Simulation summary

According to r2SCAN meta-GGA, LaNi2Sb2 [P4/nmm] has a highest Γ-point phonon frequency without LO–TO splitting of 220 cm^-1 and a minimum optical vibrational frequency of -19 cm^-1.
According to r2SCAN meta-GGA, Mg₂Hg₂Al [I4mm, #107] has a highest Γ-point phonon frequency without LO–TO splitting of 232 cm^-1.
According to r²SCAN+rVV10, InGaCl6 [P312] has a highest Γ-point phonon frequency without LO–TO splitting of 300 cm^-1, a dominant Raman peak position (120–400 cm⁻¹ window) of 281 cm^-1, a scattering efficiency S of the strongest band at Raman shifts from 120 to 400 cm⁻¹ of 220.9 10⁻⁹ per cm and steradian, a Raman efficiency summed over all non-longitudinal modes between 120 and 400 cm⁻¹ of 435.4 10⁻⁹ per cm and steradian and an integrated intensity of the strongest Raman peak between 120 and 400 cm⁻¹ relative to the total above 50 cm⁻¹ (LO modes excluded) of 49 %.
According to r2SCAN meta-GGA, RbLiWO₄ [I4̄, #82] has a highest Γ-point phonon frequency without LO–TO splitting of 963 cm^-1, a dominant Raman peak position (700–1400 cm⁻¹ window) of 963 cm^-1, a scattering efficiency S of the strongest band at Raman shifts from 700 to 1400 cm⁻¹ of 88.5 10⁻⁹ per cm and steradian, a Raman efficiency summed over all non-longitudinal modes between 700 and 1400 cm⁻¹ of 102.7 10⁻⁹ per cm and steradian and a Raman area ratio A_peak/A_total (strongest peak within 700–1400 cm⁻¹ over full spectrum) of 44 %.
According to r2SCAN meta-GGA, LaPrC₄ [P4/mmm, #123] has a highest Γ-point phonon frequency without LO–TO splitting of 1680 cm^-1, a minimum optical vibrational frequency of 88 cm^-1 and a r.m.s. frequency √⟨ω²⟩ of the vibrational modes of 599 cm^-1.
At the r2SCAN meta-GGA level, YSc₂Zr₄Ir₃ [P4/mbm, #127] shows a highest Γ-point phonon frequency without LO–TO splitting of 235 cm^-1, a minimum optical vibrational frequency of 44 cm^-1 and a Sc vibrational wavenumber (in phase with its own images) of 151 cm^-1.
According to r2SCAN meta-GGA, Sc(H₂PO₂)₃ [R3̄, #148] has a highest Γ-point phonon frequency without LO–TO splitting of 2493 cm^-1, a dominant Raman peak position (700–1400 cm⁻¹ window) of 1091 cm^-1, a scattering efficiency S of the strongest band at Raman shifts from 700 to 1400 cm⁻¹ of 62.9 10⁻⁹ per cm and steradian, a Raman efficiency summed over all non-longitudinal modes between 700 and 1400 cm⁻¹ of 201.0 10⁻⁹ per cm and steradian and a Raman area ratio A_peak/A_total (strongest peak within 700–1400 cm⁻¹ over full spectrum) of 9 %.
At the r2SCAN meta-GGA level, NaBa₂TcH₆ [Fm3̄m, #225] shows a highest Γ-point phonon frequency without LO–TO splitting of 1591 cm^-1, a frequency ω of the phonon with the highest infrared intensity of 1330 cm^-1, a relative contribution of the strongest band to the total infrared intensity of 76 %, an I_IR of the most intense line of 5644 km/mol per formula unit and a total integrated infrared absorption intensity per unit volume of 54.79 km/mol per Å³.